Simulation summary

Calculations on a substrate-free HfO2 film with a thickness of 4 cation layers, cut parallel to the (111) plane of the polar Pca21 crystal (polar axis c, with 1 × (OH⁻ added on the positive face and H⁺ added on the negative face) per 45 Å² cell) with r2SCAN+rVV10 (remark: not checked against measurements; sensitive to the arrangement of H) yield a vacuum level (VL) offset of the +P face with respect to the −P face of 0.43 eV and an ionization energy shift with respect to the bare film (referenced to the bulk band edge, average of both faces) of -0.59 eV. With PBEsol on r2SCAN+rVV10 geometries, we obtain for a substrate-free Hf0.5Zr0.5O2 film with a thickness of 8 cation layers, cut parallel to the (101) plane of the polar Pca21 crystal (polar axis c, Hf and Zr in alternate planes, with 2 × (O replaced by 2 F) on each face per 37 Å² cell) (remark: not checked against measurements; it may have no barrier to the lower form; only metastable) a vacuum level (VL) offset of the +P face with respect to the −P face of -1.67 eV. With r2SCAN+rVV10, we obtain for a free-standing (111) film of 5 cation layers cut from polar orthorhombic (Pca21) ZrO2 (polar axis c, with 1 × (O added as a peroxide) on each face per 46 Å² cell) (remark: not checked against measurements; it may have no barrier to the lower form; only metastable) a vacuum level (VL) offset of the +P face with respect to the −P face of -1.87 eV and an ionization energy shift with respect to the bare film (referenced to the bulk band edge, average of both faces) of 0.03 eV.